Computed values

reaction Ir(MeCp)(chd)* → Ir(MeCp)* + chd* on Ir(211) precovered with 7.7 O per nm², 1.82 nm² cell, chd: 1,3-cyclohexadiene | rev-vdW-DF2 (remark: the barrier may be far too high, as the path may not begin at the reactant's lowest pose; DFT didn't follow the whole path) | Ir-C separation at the saddle point for the dissociating bond: 2.15 angstrom | ν$_{imag}$ of the transition state (magnitude, slab frozen): 55 1/cm | net atomic Bader charges summed over the adsorbate in the transition state: 1.35 e | ΔE$_{ZPE}$‡ for the forward reaction: 0.01 eV